Simulation summary

Within DFT (r2SCAN), the (110) Ga2SnTe surface [I-42d, tetragonal] (10.9 Å thick film) is found to have an electron affinity of 3.93 eV. the (010) Mg2CdTe3 surface [Cc, monoclinic] (6.8 Å thick film) was studied in HISS, where its electron affinity equals 3.27 eV. Within SG4, the (11-20) Cd2HgZn2Se5 surface [R3m, rhombohedral] (6.3 Å thick film) is found to have an electron affinity of 4.05 eV. the (010) Ba2SrIn2As4 surface [C2/m, monoclinic] (8.7 Å thick film) was studied in BEEF-vdW, where its electron affinity equals 3.31 eV. A sheet of Sn2HfF8 was studied in HISS, where its electron affinity equals 1.26 eV. the (010) MgPb3S3Se surface [Cm, monoclinic] (10.2 Å thick film) was studied in HISS, where its electron affinity equals 3.77 eV. the (100) CsTaSBr4 surface [C2, monoclinic] (16.9 Å thick film) was studied in vdW-DF-cx, where its electron affinity equals 4.62 eV. the (010) In2ZrF6 surface [C2/m, monoclinic] (7.7 Å thick film) was studied in hybrid DFT (HSE06), where its electron affinity equals 3.02 eV. the (11-20) Ge5SSe3Te surface [R3m, rhombohedral] (7.9 Å thick film) was studied in HISS, where its electron affinity equals 3.90 eV. The (010) surface of KLiO [Cmce] (9.5 Å film) was studied in DFT (r2SCAN), where its electron affinity equals 1.85 eV. The (010) surface of Pb2Cd2S3Te [Cm] (4.1 Å film) was studied in HSEsol+SOC, where its electron affinity equals 3.12 eV. Within DFT (r2SCAN), the (100) Ruddlesden–Popper NaPrTiO4 surface (3.7 Å thick film) is found to have an electron affinity of 2.34 eV. Within TASK, a two-dimensional crystal of HfSnS4 [Pmc2_1, orthorhombic] (1-layer-thick film) is found to have an electron affinity of 5.89 eV. The (010) surface of Sc4N2Se3 [C2/m] (7.3 Å film) was studied in SCAN+rVV10, where its electron affinity equals 3.32 eV. Within r2SCAN+D4, the (101) α-cristobalite SiO2 surface [P4_12_12, tetragonal] (4.1 Å thick film) is found to have an electron affinity of 2.25 eV. Measurements on SiO2 (amorphous) find an electron affinity of 0.9 eV (298 K). the (110) Cs3CoH6 surface [Fm-3m, cubic] (9.3 Å thick film) was studied in DFT (PBEsol), where its electron affinity equals 1.65 eV. The (100) surface of MgHg2Se3 [Imm2] (6.5 Å film) was studied in DFT (LDA), where its electron affinity equals 4.44 eV. The (100) surface of BaCaZnBi2 [Cmc21] (4.8 Å film) was studied in hybrid DFT (HSE06), where its electron affinity equals 2.29 eV. The (110) surface of Rb2TeO2F4 [C2/m] (5.2 Å film) was studied in HISS, where its electron affinity equals 1.17 eV. the (010) K2HgTe2 surface [C2/m, monoclinic] (7.0 Å thick film) was studied in DFT (LDA), where its electron affinity equals 3.33 eV. the (010) Li2Ba2ZrS5 surface [C2/m, monoclinic] (6.0 Å thick film) was studied in HISS+SOC, where its electron affinity equals 3.59 eV. Within DFT (PBEsol), the (100) RbKBi2O4 surface [C2, monoclinic] (6.5 Å thick film) is found to have an electron affinity of 2.44 eV. the (010) CsHgBrI2 surface [P2_1/m, monoclinic] (10.1 Å thick film) was studied in hybrid DFT (HSE06), where its electron affinity equals 3.39 eV. Within hybrid DFT (HSE06), an oxygen substitutional on fluorine (site 1 of 3) in a sheet of In3SeF7 (substitution level 1/21) (remark: doubtful) is found to have an electron affinity of 7.65 eV. The (010) surface of BaCuBiTe3 [P21/m] (4.4 Å film) was studied in WC, where its electron affinity equals 2.99 eV. the (311) MoO2 surface [Fm-3m, cubic] (8.9 Å thick film) was studied in DFT (r2SCAN), where its electron affinity equals 4.06 eV. A neutral Pb-on-Sn antisite in a sheet of PbSnSe2 (36-atom cell) was studied in hybrid DFT (HSE06) (remark: doubtful), where its electron affinity equals 4.81 eV. A (100)-oriented slab of K2MgGeSe4 (≈12-Å-thick layer with the outermost Se substituted by Te, indices in the ordered crystal's lattice basis) was studied in HLE17, where its electron affinity equals 5.04 eV. the (010) Cd2HgTe3 surface [Imm2, orthorhombic] (6.9 Å thick film) was studied in MS-PBEl, where its electron affinity equals 3.72 eV. Within DFT (PBEsol), the (11-20) surface of SrZnOTe [P63mc] (8.3 Å film) is found to have an electron affinity of 2.29 eV. the (100) MgPb2SSe2 surface [Imm2, orthorhombic] (4.1 Å thick film) was studied in DFT (r2SCAN), where its electron affinity equals 2.75 eV. Within MS-PBEl, the (010) Cs2Cd2SnTe4 surface [C2/m, monoclinic] (4.6 Å thick film) is found to have an electron affinity of 2.65 eV.